Calculated properties

Q: What does r²SCAN+D3(BJ)-ATM give for a (0001)-oriented AlCu3 surface [P6_3/mmc] (8.4 Å film)?
A: The surface energy is 1.74 J/m².

Q: What does MS1 give for a (110)-oriented Ru2HfGe surface [Fm-3m] (8.8 Å film) (remark: doubtful: it includes the strain energy of another functional's geometry)?
A: The surface energy is 2.33 J/m².

Task: estimate the PBEsol result for a (11-20)-oriented InSc2Se surface [P6_3/mmc] (7.3 Å film).
Answer: surface energy 1.05 J/m²

Task: estimate the HISS result for the (100) surface of Cs2CaI4 [I4/mmm] (12.1 Å film) (remark: doubtful: it includes the strain energy of another functional's geometry).
Answer: surface energy 0.10 J/m²

Q: What does LDA give for a (100)-oriented ordered InP0.5Sb0.5 surface [C2] (10.9 Å film) (remark: doubtful: it includes the strain energy of another functional's geometry)?
A: The surface energy is 0.63 J/m².

Task: estimate the LDA result for a (001)-oriented MnSbSe2Br surface [Pnma] (12.7 Å film) (remark: not the ground state; doubtful: it includes the strain energy of another functional's geometry).
Answer: surface energy 0.37 J/m²

Task: estimate the r²SCAN+rVV10 result for the (11-20) surface of AlB2-type CrB2 [P6/mmm] (4.4 Å film) (remark: doubtful: it includes the strain energy of another functional's geometry).
Answer: surface energy 3.18 J/m²

Q: What does r2SCAN give for the (11-20) surface of LaCuS2 [P3m1] (6.1 Å film)?
A: The surface energy is 0.57 J/m².

Q: What does PET-OMat-S (machine-learned potential) give for the (10-10) surface of Be2Re [P63/mmc] (3.8 Å film)?
A: The surface energy is 3.47 J/m².

Q: What does GAM give for the (110) surface of Pb5SSe2Te2 [I4mm] (8.8 Å film) (remark: doubtful: it includes the strain energy of another functional's geometry)?
A: The surface energy is 0.09 J/m².

Task: estimate the PET-MAD-S 1.6 (machine-learned potential) result for a (100)-oriented CuPt2Hf surface [I4/mmm] (4.0 Å film).
Answer: surface energy 2.18 J/m²

Q: What does HSE06 give for a (100)-oriented orthorhombic perovskite VCaO3 surface (10.6 Å film) (remark: doubtful: it includes the strain energy of another functional's geometry)?
A: The surface energy is -0.01 J/m².

Task: estimate the PBEsol result for a (010)-oriented Ti2NbHfO8 surface [Cmmm] (10.0 Å film) (remark: doubtful).
Answer: surface energy 0.68 J/m²

Q: What does PET-OMAD-S (machine-learned potential) give for a (110)-oriented PdNbSi surface [Pnma] (8.1 Å film)?
A: The surface energy is 2.38 J/m².

Task: estimate the HISS result for a (100)-oriented CoNb8 surface [I4/mmm] (4.8 Å film) (remark: doubtful: it includes the strain energy of another functional's geometry).
Answer: surface energy 2.38 J/m²

Task: estimate the optB88-vdW result for the (111) surface of TiRh3 [Pm-3m] (6.6 Å film) (remark: doubtful: it includes the strain energy of another functional's geometry).
Answer: surface energy 2.49 J/m²

Task: estimate the PBEsol+D3(BJ) result for a (311)-oriented Ag surface (9.8 Å film) (remark: doubtful: it includes the strain energy of another functional's geometry).
Answer: surface energy 1.81 J/m²
Measurements on Ag (Fm-3m) find a mean surface energy of 1.14 J/m².

Q: What does r2SCAN give for a (100)-oriented Mo5Nb2Ta surface [I4/mmm] (4.5 Å film)?
A: The surface energy is 2.86 J/m².

Task: estimate the r²SCAN+D3(BJ) result for a (100)-oriented NbLi3O4 surface [I4/mmm] (8.2 Å film).
Answer: surface energy 0.76 J/m²

Q: What does HISS+SOC give for a (010)-oriented HgPbBaO2Br2 surface [Cm] (4.1 Å film) (remark: doubtful: it includes the strain energy of another functional's geometry)?
A: The surface energy is 0.23 J/m².

Task: estimate the HSE06 result for the (100) surface of In2Al3N5 [C2] (14.6 Å film).
Answer: surface energy 2.78 J/m²

Q: What does PBEsol give for a (100)-oriented Sr3AsSb surface [Pmmn] (7.1 Å film)?
A: The surface energy is 0.77 J/m².

Q: What does PBEsol give for a (100)-oriented TlKS surface [P2_1/m] (22.2 Å film)?
A: The surface energy is 0.19 J/m².

Task: estimate the PET-MAD-S 1.6 (machine-learned potential) result for a (111)-oriented Ga2Sc6N surface [Fm-3m] (20.1 Å film).
Answer: surface energy 1.38 J/m²

Q: What does MACE-MPA-0+D3(BJ) (machine-learned potential) give for a (11-20)-oriented Sr3NBi surface [P6_3/mmc] (7.2 Å film)?
A: The surface energy is 0.75 J/m².

Q: What does HISS give for a (100)-oriented YSrSe2F surface [P4/nmm] (10.1 Å film) (remark: doubtful: it includes the strain energy of another functional's geometry)?
A: The surface energy is 0.82 J/m².

Q: What does PBEsol give for a (100)-oriented SnInCu surface [P4/nmm] (4.5 Å film)?
A: The surface energy is 0.70 J/m².

Q: What does PET-OMat-S (machine-learned potential) give for a (001)-oriented ordered In0.5Al0.5Se surface [C2/c] (17.2 Å film)?
A: The surface energy is 0.34 J/m².

Task: estimate the r²SCAN+rVV10 result for the (100) surface of MgPt2In [I4/mmm] (8.3 Å film).
Answer: surface energy 1.53 J/m²

Q: What does HSE06 give for a (11-20)-oriented Zr4CSb2As surface [P-3m1] (3.6 Å film) (remark: doubtful: it includes the strain energy of another functional's geometry)?
A: The surface energy is 1.07 J/m².

Q: What does PET-OMat-S (machine-learned potential) give for a (11-20)-oriented WC-type ZrSe surface (10.6 Å film)?
A: The surface energy is 1.13 J/m².

Task: estimate the HSE06 result for a (11-20)-oriented LaBaTe2 surface [R-3m] (7.0 Å film) (remark: doubtful: it includes the strain energy of another functional's geometry).
Answer: surface energy 0.59 J/m²